First-principles data

an extra Ar atom in amorphous TiSi, in one cell, at the most stable site, with nearby atoms Ti 2.50, Ti 2.67, Si 3.13 Å away by r2SCAN meta-GGA (remark: a most stable site has a host atom moved to another place, and a lower one may have been missed; a learned potential made the glass) → Ar vib. freq. (lowest of 3, fixed host) 166 cm-1, ν_2 of Ar (fixed host, ν_1 ≤ ν_2 ≤ ν_3) 186 cm-1, ν_max of the three Ar modes (host fixed) 213 cm-1